Computed values

HSE06 on r2SCAN+rVV10 geometries predicts that a free-standing (110) film of 6 cation layers cut from tetragonal (P42/nmc) ZrO2 (indexed on a 3.6 × 3.6 × 5.2 Å cell, in-plane lattice relaxed, with areas as cut, bare) (remark: not checked against measurements; the k-mesh can miss a band edge) has a bulk-referenced electron affinity (average of the two surfaces) of 3.24 eV.

one-shot HSE06 on r2SCAN+rVV10 orbitals and geometries predicts that a Pca2_1 Hf0.5Zr0.5O2 (110) slab in vacuum (8 cation layers) (polar axis c, Hf and Zr in alternate planes, with 3 × (O replaced by NH) on each face per 37 Å² cell) (remark: not checked against measurements; sensitive to the arrangement of H; the k-mesh can miss a band edge) has a bulk-referenced electron affinity (average of the two surfaces) of 1.09 eV.

one-shot HSE06 on r2SCAN+rVV10 orbitals and geometries predicts that a vacuum-separated HfO2 (011) slab containing 5 cation planes and constructed from the nonpolar orthorhombic structure (space group Pbcn) (indexed on a 4.9 × 5.7 × 5.2 Å cell, bare) (remark: not checked against measurements; it may have no barrier to the lower form; only metastable; the k-mesh can miss a band edge) has a bulk-referenced electron affinity (average of the two surfaces) of 1.02 eV.